Calculations on the (001) surface plane of Mo3Ta2 [P4/mmm, #123] (8.0 Å film) with r2SCAN+SOC yield a work function of 3.77 eV.